crystal, case, functional, remark, isotropic ¹¹⁵In hyperfine coupling a [MHz], axial ¹¹⁵In hyperfine coupling b (A∥ = a + 2b) [MHz]
cubic indium(III) oxide, "O_i center, charge -1, spin 1/2, about C1 symmetry, nucleus: In with 7 O at 2.14 to 2.38 Å, 2.38 Å from the atom with the most spin", DD-PBE0 on HSE06 geometries, this charge is never the stable one; the isotropic part lacks core polarization, -154, 4.49